First-principles data

According to transition-state theory on r2SCAN+rVV10, the reaction HfCp(NMe2)3 → Hf(C5H5)(NMe2)2* + NMe2* (HfCp(NMe2)3 = (cyclopentadienyl)tris(dimethylamido)hafnium) at a full inhibitor layer of trimethylamine (bound by NMe3 → C3H8N* + ½ H2; 3.4 per nm²), less one molecule per cell, on clean W(110) surface (1.48 nm² periodic slab, gas held at 10 Pa) (remark: not checked against measurements; from a constrained structure, not a true saddle; the inhibitors move aside, over an unknown barrier; with estimated vibrations) has a log10 of the prefactor of the reaction from the adsorbed state in s⁻¹ at 250 °C of 8.2 and a base-10 logarithm of the unimolecular rate constant from the adsorbed state in s⁻¹ at 250 °C of -22.8.

According to transition-state theory on r2SCAN+rVV10, the reaction O-H* + Ru(PhEt)(Et-chd) → O-Ru(Et-chd)(PhEt·H)* (Ru(PhEt)(Et-chd) = (1-ethyl-1,4-cyclohexadiene)(ethylbenzene)ruthenium) on methylated a-SiO<sub>2</sub> (SiOCH model) with 2.8 Si-CH<sub>3</sub> and 1.4 OH per nm² (1.45 nm² periodic slab, gas held at 10 Pa) (remark: this method missed its lab check on sticking probabilities; a lower path may exist; one patch of a glass that a learned potential made; the slab may have a lower form; with estimated vibrations) has a log10 of the prefactor of the reaction from the adsorbed state in s⁻¹ at 250 °C of 12.0 and a base-10 logarithm of the unimolecular rate constant from the adsorbed state in s⁻¹ at 250 °C of 0.0.

According to transition-state theory on r2SCAN+rVV10, the reaction HfCp(NMe2)3 → C11H22HfN3* + H* (by C-H scission, with the H going to the surface's N; HfCp(NMe2)3 = (cyclopentadienyl)tris(dimethylamido)hafnium) on bare TiN(100) (1.16 nm² cell, gas at 10 Pa) (remark: this method missed its lab check on sticking probabilities; crowded by its periodic images; with estimated vibrations) has a log10 of the prefactor of the reaction from the adsorbed state in s⁻¹ at 250 °C of 12.7 and a base-10 logarithm of the unimolecular rate constant from the adsorbed state in s⁻¹ at 250 °C of 1.6.

At the transition-state theory on r2SCAN+rVV10 level, the reaction [C2H3O2]* + Ru(EtCp)(dmpd) → dmpd* + [C2H3O2]Ru(EtCp)* (Ru(EtCp)(dmpd) = (2,4-dimethylpentadienyl)(ethylcyclopentadienyl)ruthenium) at a full inhibitor layer of acetic acid (bound by AcOH → C2H3O2* + ½ H2; 7.6 per nm²) on clean Ru(0001) surface (1.57 nm² periodic slab, gas held at 10 Pa) (remark: not checked against measurements; a surface atom is drawn up, over an unknown barrier; from a constrained structure, not a true saddle; with estimated vibrations) shows a log10 of the prefactor of the reaction from the adsorbed state in s⁻¹ at 250 °C of 14.0 and a base-10 logarithm of the unimolecular rate constant from the adsorbed state in s⁻¹ at 250 °C of -65.5.

At the transition-state theory on r2SCAN+rVV10 level, the reaction O-H* + MoCl5 → O-MoCl4* + HCl at a full inhibitor layer of isopropanol (bound by iPrOH + OH* → C3H7O* + H2O; 3.6 per nm²), less one molecule per cell, on amorphous Al2O3 with 7.2 OH per nm² (1.11 nm² cell, gas at 10 Pa) (remark: not checked against measurements; one patch of a glass that a learned potential made; the slab has a lower form; with estimated vibrations) shows a log10 of the prefactor of the reaction from the adsorbed state in s⁻¹ at 400 °C of 13.0 and a base-10 logarithm of the unimolecular rate constant from the adsorbed state in s⁻¹ at 400 °C of 7.7.

According to transition-state theory on r2SCAN+rVV10, the reaction [C5H4N]* + Mo(cht)(CO)3 → [C5H4N]Mo(cht)(CO)2* + CO (Mo(cht)(CO)3 = tricarbonyl(cycloheptatriene)molybdenum) at a full inhibitor layer of pyridine (bound by pyridine → C5H4N* + ½ H2; 4.6 per nm²) on bare Mo(110) (1.54 nm² cell, gas at 10 Pa) (remark: not checked against measurements; a higher saddle may lie on the way; from a constrained structure, not a true saddle; with estimated vibrations) has a log10 of the prefactor of the reaction from the adsorbed state in s⁻¹ at 250 °C of 10.3 and a base-10 logarithm of the unimolecular rate constant from the adsorbed state in s⁻¹ at 250 °C of -29.8.

At the transition-state theory on r2SCAN+rVV10 level, the reaction O-H* + Hf(NMe2)4 → O-Hf(NMe2)3* + HNMe2 (Hf(NMe2)4 = tetrakis(dimethylamido)hafnium) at a full inhibitor layer of (dimethylamino)trimethylsilane (bound by SiMe3(NMe2) + H* → SiC3H9* + C2H7N; 2.5 per nm²), less one molecule per cell, on amorphous HfO<sub>2</sub> surface bearing 6.7 OH groups per nm² (1.19 nm² periodic slab, gas held at 10 Pa) (remark: not checked against measurements; from a constrained structure, not a true saddle; one patch of a glass that a learned potential made; with estimated vibrations) shows a log10 of the prefactor of the reaction from the adsorbed state in s⁻¹ at 250 °C of 9.9, a base-10 logarithm of the unimolecular rate constant from the adsorbed state in s⁻¹ at 250 °C of 11.6, a log10 k<sub>r</sub> (reverse reaction, k<sub>r</sub> in s⁻¹) at 250 °C of 12.9 and a log10 of the reaction probability at 250 °C of 0.0.

According to transition-state theory on r2SCAN+rVV10, the reaction Ru(tmm)(CO)3 → Ru(tmm)(CO)2* + CO (Ru(tmm)(CO)3 = tricarbonyl(trimethylenemethane)ruthenium) at a full inhibitor layer of trimethoxy(propyl)silane (bound by Si(nPr)(OMe)3 + H* → SiC5H13O2* + CH4O; 2.0 per nm²), less one molecule per cell, on W native oxide, modeled as a-WO<sub>3</sub> with 4.1 OH/nm² (1.46 nm² periodic slab, gas held at 10 Pa) (remark: not checked against measurements; from a constrained structure, not a true saddle; one patch of a glass that a learned potential made; with estimated vibrations) has a log10 of the prefactor of the reaction from the adsorbed state in s⁻¹ at 250 °C of 13.0 and a base-10 logarithm of the unimolecular rate constant from the adsorbed state in s⁻¹ at 250 °C of -7.5.

At the transition-state theory on r2SCAN+rVV10 level, the reaction N-H* + HfCp(NMe2)3 → N-Hf(C5H5)(NMe2)2* + HNMe2 (HfCp(NMe2)3 = (cyclopentadienyl)tris(dimethylamido)hafnium) at a full inhibitor layer of pivalic acid (bound by tBuCOOH + NH2* → C5H9O2* + NH3; 3.4 per nm²) on amorphous Si3N4 with 4.3 NH2 and 4.3 NH per nm² (1.16 nm² cell, gas at 10 Pa) (remark: not checked against measurements; from a constrained structure, not a true saddle; its edge-sharing tetrahedra may be unusually reactive; one patch of a glass that a learned potential made; the slab has a lower form; with estimated vibrations) shows a log10 of the prefactor of the reaction from the adsorbed state in s⁻¹ at 250 °C of 11.0 and a base-10 logarithm of the unimolecular rate constant from the adsorbed state in s⁻¹ at 250 °C of -86.7.

According to transition-state theory on r2SCAN+rVV10, the reaction [I]* + HfCp(NMe2)3 → NMe2* + [I]Hf(C5H5)(NMe2)2 (HfCp(NMe2)3 = (cyclopentadienyl)tris(dimethylamido)hafnium) at a full inhibitor layer of iodoethane (bound by EtI → C2H5* + I*; 2.7 per nm²) on clean Cu(111) surface (1.48 nm² periodic slab, gas held at 10 Pa) (remark: not checked against measurements; from a constrained structure, not a true saddle; with estimated vibrations) has a log10 of the prefactor of the reaction from the adsorbed state in s⁻¹ at 250 °C of 12.7 and a base-10 logarithm of the unimolecular rate constant from the adsorbed state in s⁻¹ at 250 °C of -4.9.

At the transition-state theory on r2SCAN+rVV10 level, the reaction Hf(NMe2)4 → C8H23HfN4* + H* (by C-H scission; Hf(NMe2)4 = tetrakis(dimethylamido)hafnium) at a full inhibitor layer of aniline (bound by aniline → C6H6N* + ½ H2; 2.0 per nm²), less one molecule per cell, on bare Co(0001) (1.47 nm² cell, gas at 10 Pa) (remark: not checked against measurements; with estimated vibrations) shows a log10 of the prefactor of the reaction from the adsorbed state in s⁻¹ at 250 °C of 9.9 and a base-10 logarithm of the unimolecular rate constant from the adsorbed state in s⁻¹ at 250 °C of 3.6.

According to transition-state theory on r2SCAN+rVV10, the reaction Ru(acac)3 → Ru(acac)2* + acac* (Ru(acac)3 = tris(acetylacetonato)ruthenium) on amorphous TiO<sub>2</sub> surface bearing 4.1 OH groups per nm² (1.46 nm² periodic slab, gas held at 10 Pa) (remark: this method missed its lab check on sticking probabilities; a lower, reacted state exists; one patch of a glass that a learned potential made; with estimated vibrations) has a log10 of the prefactor of the reaction from the adsorbed state in s⁻¹ at 250 °C of 12.3 and a base-10 logarithm of the unimolecular rate constant from the adsorbed state in s⁻¹ at 250 °C of -1.5.